Compound & Space group & Case & Method & Remark & Result \\
\hline
Sc$_6$S$_5$ & C2/m & - & LDA & - & near-Fermi-level density of states (DOS, window half-width ≈ 0.4 eV) 0.519 states/eV per atom \\
Ir$_3$TeS & R3 & - & MS2 & - & near-Fermi-level density of states (DOS, window half-width ≈ 0.4 eV) 0.696 states/eV per atom \\
D019 Ti$_3$In & P6$_3$/mmc & $\mathrm{Sc_{Ti}}$, 1/18 substitution & r2SCAN+rVV10 & - & near-Fermi-level density of states (DOS, window half-width ≈ 0.4 eV) 1.158 states/eV per atom \\
La$_2$Ir$_4$InAs$_3$ & P$\bar{4}$m2 & $\mathrm{Si_{As}}$ (8-fold site), 1/12 substitution & HSE06 & - & near-Fermi-level density of states (DOS, window half-width ≈ 0.4 eV) 0.372 states/eV per atom \\
NaCl-type gallium(II) telluride & - & $\mathrm{B_{Te}}$, 3.7% B doping & r2SCAN & - & near-Fermi-level density of states (DOS, window half-width ≈ 0.4 eV) 0.372 states/eV per atom \\
Nb$_2$CP MAX phase & - & $\mathrm{As_{P}}$, 12.5% As doping & LAK & - & near-Fermi-level density of states (DOS, window half-width ≈ 0.4 eV) 0.322 states/eV per atom \\
IrPdCuGa & F$\bar{4}$3m & $\mathrm{Cd_{Ga}}$, 1/8 substitution & HSEsol & - & near-Fermi-level density of states (DOS, window half-width ≈ 0.4 eV) 0.299 states/eV per atom \\
ScZr$_5$Ru$_4$ & P4/mmm & $\mathrm{Na_{Zr}}$ (site 3 of 3), 1/20 substitution & PBEsol & - & near-Fermi-level density of states (DOS, window half-width ≈ 0.4 eV) 0.742 states/eV per atom \\
ScZr$_4$In & C2/m & $\mathrm{Nb_{Sc}}$, 1/6 substitution & r2SCAN & - & near-Fermi-level density of states (DOS, window half-width ≈ 0.4 eV) 1.083 states/eV per atom \\
CrFeRh14 & P4/mmm & neutral Rh vacancy (site 2 of 5), 32-atom cell & PBEsol & - & near-Fermi-level density of states (DOS, window half-width ≈ 0.4 eV) 1.225 states/eV per atom; spin polarisation in the vicinity of the Fermi level 8.22 %; maximum site-projected spin moment 2.696 μ_B \\
V$_2$Pd & Fd$\bar{3}$m & $\mathrm{Va_{V}}$[0], 24-atom supercell & LDA & doubtful: the average over energy may be far from the value at the Fermi level itself, and can even change the other way & near-Fermi-level density of states (DOS, window half-width ≈ 0.4 eV) 1.033 states/eV per atom \\
HfVS2Se2 & - & sheet & PBEsol & - & near-Fermi-level density of states (DOS, window half-width ≈ 0.4 eV) 0.508 states/eV per atom; spin polarisation in the vicinity of the Fermi level 62.87 %; maximum site-projected spin moment 1.023 μ_B \\
Ag (elemental silver) & - & $\mathrm{Nb_{Ag}}$, 1/27 substitution & SCAN+rVV10 & doubtful & near-Fermi-level density of states (DOS, window half-width ≈ 0.4 eV) 0.434 states/eV per atom \\
TiWMn$_4$ & F$\bar{4}$3m & $\mathrm{H_{i}}$[0], 24-atom supercell & MS-B86bl & - & near-Fermi-level density of states (DOS, window half-width ≈ 0.4 eV) 1.240 states/eV per atom \\
P-Ti$_3$AlC & - & $\mathrm{Ge_{C}}$, 1/8 substitution & r2SCAN+SOC & - & near-Fermi-level density of states (DOS, window half-width ≈ 0.4 eV) 0.710 states/eV per atom \\
TaMoIr$_2$Co$_4$ & Amm2 & $\mathrm{Vac_{Ir}}$[0], 32-atom supercell & r2SCAN+rVV10 & - & near-Fermi-level density of states (DOS, window half-width ≈ 0.4 eV) 0.699 states/eV per atom; spin polarisation in the vicinity of the Fermi level -25.09 %; cell spin magnetic moment 13.38 μ_B; maximum site-projected spin moment 1.317 μ_B \\
W$_4$MoN$_5$ & P$\bar{6}$m2 & $\mathrm{Bi_{W}}$ (site 1 of 2), 1/16 substitution & AM05 & - & near-Fermi-level density of states (DOS, window half-width ≈ 0.4 eV) 0.364 states/eV per atom \\
Ti$_3$Ru$_2$Fe & P4/mmm & $\mathrm{Mn_{Ru}}$, 12.5% Mn doping & HSE06 & doubtful: the average over energy may be far from the value at the Fermi level itself, and can even change the other way & near-Fermi-level density of states (DOS, window half-width ≈ 0.4 eV) 0.157 states/eV per atom \\
Hf$_2$CoAl$_8$ & Cmmm & $\mathrm{Pb_{Al}}$ (site 1 of 3), 1/24 substitution & SOGGA & - & near-Fermi-level density of states (DOS, window half-width ≈ 0.4 eV) 0.392 states/eV per atom \\
MgIn$_2$VO$_6$ & R3 & $\mathrm{Va_{O}}$[0] (4-fold site), 40-atom supercell & PBEsol & - & near-Fermi-level density of states (DOS, window half-width ≈ 0.4 eV) 0.313 states/eV per atom; spin polarisation in the vicinity of the Fermi level 95.78 %; cell spin magnetic moment 4 μ_B; maximum site-projected spin moment 0.916 μ_B \\
MgRh$_4$In$_3$ & I4/mmm & $\mathrm{Vac_{Rh}}$[0], 32-atom supercell & r2SCAN+SOC & - & near-Fermi-level density of states (DOS, window half-width ≈ 0.4 eV) 0.291 states/eV per atom \\
Ta$_3$V$_2$CN$_4$ & P$\bar{6}$m2 & $\mathrm{Va_{N}}$[0] (next to 6 Ta), 40-atom supercell & HISS & - & near-Fermi-level density of states (DOS, window half-width ≈ 0.4 eV) 0.213 states/eV per atom \\
La$_6$In$_2$Al & P31m & $\mathrm{Al_{In}}$[0], 27-atom supercell & AM05 & - & near-Fermi-level density of states (DOS, window half-width ≈ 0.4 eV) 1.287 states/eV per atom \\
NiAs-type PtSn & P63/mmc & Ge substituting for Sn, 25% Ge & PBEsol & - & near-Fermi-level density of states (DOS, window half-width ≈ 0.4 eV) 0.389 states/eV per atom \\